cesium beryllium tin selenide (Cs2BeSnSe4) [Fddd, orthorhombic] was studied in r2SCAN+rVV10, where its mean energy of the filled selenium 4p states measured from the valence band edge equals -1.56 eV.